| crystal | case | functional | remark | result |
|---|---|---|---|---|
| Al(CH3CH(CH2)CH3)3 adsorbed on Al-terminated RuAl(100) precovered with 1.9 CH3CH(CH2)CH3 per nm² | 1.61 nm² cell | optB88-vdW//rev-vdW-DF2 | the same calculation in rev-vdW-DF2 missed its lab check on clean surfaces | ΔE_ads (negative for stable adsorption) -1.92 eV; adsorption energy relative to that on the clean surface (positive = destabilized) -0.15 eV |
| N2H4 on Ir(111) at an initial Cp coverage of 1.9 nm⁻² | 1.61 nm² cell | rev-vdW-DF2 | this method missed its lab check on clean surfaces; the layer has a lower arrangement that the search missed | ΔE_ads (negative for stable adsorption) -1.40 eV |
| SiH4 on silicon-terminated tetragonal MoSi2(112) with a pre-existing PF3 coverage of 4.0 per nm² | 1.24 nm² cell | optB88-vdW//rev-vdW-DF2 | the same calculation in rev-vdW-DF2 missed its lab check on clean surfaces; the surface itself rearranges; the layer rearranges into a lower form than its reference; an adsorbed state may be short-lived; the layer has a lower arrangement that the search missed; the search may have missed a lower arrangement of the layer | ΔE_ads (negative for stable adsorption) -0.42 eV; adsorption energy relative to that on the clean surface (positive = destabilized) -0.14 eV |
| Ta(NMe2)5 adsorbed on GaN(0001), with NH2 on three in four of the top Ga atoms and NH3 on the rest | coverage 0.95 per nm², intact | rev-vdW-DF2//r²SCAN+rVV10 | not checked against measurements; the slab has an unscreened polarization field | binding energy to the surface (negative if bound) -0.68 eV |
| H2/PtSi(011) (b < a < c setting, Si-terminated) with 12.7 Pt/nm² preadsorbed | 1.58 nm² cell | rev-vdW-DF2 | this method missed its lab check on clean surfaces; the surface itself rearranges; the layer rearranges into a lower form than its reference; it may split as it lands; the layer is metastable | ΔE_ads (negative for stable adsorption) -0.18 eV |
| BCl3 on OH/H-terminated GaAs(110), one OH per top Ga and one H per top As | coverage 0.74 per nm², intact | r²SCAN+rVV10 | not checked against measurements; the surface is metastable, as it has a lower form; at best metastable, as a reacted form is lower in r2SCAN+rVV10 | binding energy to the surface (negative if bound) -1.77 eV |
| MoO2I2 adsorbed on Mo(321) precovered with 10.8 H per nm² | 1.11 nm² cell | optB88-vdW//rev-vdW-DF2 | the same calculation in rev-vdW-DF2 missed its lab check on clean surfaces; the layer rearranges into a higher form than its reference, and a lower one may exist; it may split as it lands | ΔE_ads (negative for stable adsorption) -5.03 eV; adsorption energy relative to that on the clean surface (positive = destabilized) 1.86 eV |
| atomic I adsorbed on Ni/Si-terminated NiSi(111) precovered with 6.0 I per nm² | 1.16 nm² cell | RPBE//rev-vdW-DF2 | the same calculation in rev-vdW-DF2 missed its lab check on clean surfaces; the surface itself rearranges; the layer rearranges into a higher form than its reference, and a lower one may exist | ΔE_ads (negative for stable adsorption) -0.68 eV; adsorption energy relative to that on the clean surface (positive = destabilized) 1.65 eV |
| (CH3)2NNH2 on the Ru(0001) surface at a 2,4-dimethylpentadienyl precoverage of 1.3 nm⁻² | 1.59 nm² cell, dmpd: 2,4-dimethylpentadienyl | RPBE//rev-vdW-DF2 | the same calculation in rev-vdW-DF2 missed its lab check on clean surfaces | ΔE_ads (negative for stable adsorption) -0.15 eV |
| CH3Br* on W(110) | - | rev-vdW-DF2 | this method missed its lab check | ΔE_ads (negative for stable adsorption) -0.86 eV; energy of formation from CH4(g), HBr(g) and H2(g) -0.10 eV |
| GaEt3 adsorbed on amorphous HfO2 with 6.7 F per nm² | coverage 0.84 per nm², intact | ωB97M-V//r²SCAN+rVV10 | not checked against measurements; one small patch, and a learned potential made the glass; the surface is metastable, as it has a lower form | binding energy to the surface (negative if bound) -1.52 eV |
| SiHF3* on Rh(100) | - | optB88-vdW//rev-vdW-DF2 | the same calculation in rev-vdW-DF2 missed its lab check; some starts fell apart, so it may be short-lived | ΔE_ads (negative for stable adsorption) -0.30 eV; energy of formation from HF(g), SiH4(g) and H2(g) -4.37 eV |